crystal  case  method  remark  result
initially bare rutile GeO2(110), after replacing 3.7 O per nm² by 2 F each  reaction O(surface) + 2 HF(g) → 2 F(surface) + H2O(g), 1.07 nm² cell  r²SCAN+rVV10  not checked against measurements; sensitive to the slab's thickness  mean reaction energy (from zero up to this coverage) -1.46 eV; mean reaction energy (from 2.8 per nm² up to this coverage) -1.05 eV
diamond(111), with one H on each top C atom, after replacing 9.1 H per nm² by F  reaction H(surface) + 1/2 F2(g) → F(surface) + 1/2 H2(g), 0.88 nm² cell  rev-vdW-DF2//r²SCAN+rVV10  r2SCAN+rVV10 missed its lab check on metals  mean reaction energy (from zero up to this coverage) -1.91 eV
Ge(100)-(2×1):H (one H on each dimer atom) with 3.1 H per nm² replaced by F  reaction H(surface) + HF(g) → F(surface) + H2(g), 1.28 nm² cell  RPA@PBEsol//r²SCAN+rVV10  r2SCAN+rVV10 missed its lab check on metals  mean reaction energy (from zero up to this coverage) -0.31 eV
rearranged form of bare monoclinic ZrO2(001), after replacing 2.8 O per nm² by S  reaction O(surface) + 1/2 S2(g) → S(surface) + 1/2 O2(g), 1.07 nm² cell  r²SCAN+rVV10  not checked against measurements  mean reaction energy (from zero up to this coverage) 1.37 eV